crystal; symmetry; case; theory; remark; result
CeSbTe; P4/nmm, no. 129; (1 0 1)-oriented surface, 7.8 Å film; SevenNet-0 (machine-learned potential); -; E_surf 0.50 J/m²
MgY2Rh4P3; C222, no. 21; Zr-on-Y substitution, 1 in 6; DFT (r2SCAN); -; D(E) averaged from about 0.4 eV below to about 0.4 eV above E_F 0.429 states/eV per atom
BaPt4In6; I-42m, no. 121; (0 0 1)-oriented surface, 14.9 Å film; hybrid DFT (HSE06); -; D(E) averaged from about 0.2 eV below to about 0.2 eV above E_F 0.410 states/eV per atom
AuTlBr4; C2/m, no. 12; 2D sheet, 4 layers; hybrid DFT (HSE06); -; computed min. direct gap 1.736 eV
Cu2MnSiS4; I-42m, no. 121; (1 0 0)-oriented surface, 5.3 Å film; hybrid DFT (HSE06); -; IP 6.08 eV
Sc3Sb2Te; -; (010) film, about 12 Å thick ({110} on the underlying cubic axes), with As for the outermost Sb; rVV10; -; D(E) averaged from about 0.2 eV below to about 0.2 eV above E_F 0.763 states/eV per atom
TaV2Fe3; P4/mmm, no. 123; -; PET-OMat-S (machine-learned potential); without LO-TO splitting; highest phonon wavenumber at q = 0 (without LO–TO splitting) 317 cm-1
A15 niobium-germanium; -; Pt-on-Ge substitution, 1 in 8; revTPSS; -; D(E) averaged from about 0.4 eV below to about 0.4 eV above E_F 1.002 states/eV per atom